When HfNbCN (space group R3m) is calculated with DFT (r2SCAN), the N(E) within ~0.4 eV of E_F is 0.318 states/eV per atom.

When TaMoS₄ (space group P-6m2) is calculated with DFT (LDA) (remark: doubtful), the N(E) within ~0.4 eV of E_F is 0.332 states/eV per atom.

We ran DFT (r2SCAN) on Sr2Pd4As2SbP (space group P4mm) (1 + 1 superlattice) and found that its N(E) within ~0.4 eV of E_F is 0.427 states/eV per atom.

We ran MS2 on KLaTiRuO6 (space group P4mm) (1 + 1 superlattice) and found that its N(E) within ~0.4 eV of E_F is 0.343 states/eV per atom.

We ran DFT (r2SCAN) on TaGa3 (space group I4/mmm) and found that its N(E) within ~0.4 eV of E_F is 0.203 states/eV per atom.

When ordered MnAs₀.₅P₀.₅ (space group Pmc2₁) (superlattice period 1 + 1) is calculated with DFT (PBEsol), the N(E) within ~0.4 eV of E_F is 0.614 states/eV per atom, the electron spin polarization in an energy window around E_F is -41.83 % and the largest local spin magnetic moment μ_spin is 1.601 μ_B.

We ran DFT (PBEsol) on TiNbRe₂ (space group C2/m) and found that its N(E) within ~0.4 eV of E_F is 0.617 states/eV per atom.

When Ni₂SnBi (space group P-6m2) (superlattice period 1 + 1) is calculated with optB88-vdW, the N(E) within ~0.4 eV of E_F is 0.541 states/eV per atom and the Γ-point frequency of the computational cell's topmost phonon branch is 246.4 cm^-1.